DFT results

Fe₂Ni₃Cu (P4/mmm) by PBEsol+SOC → net magnetization 1.1 Bohr magnetons per atom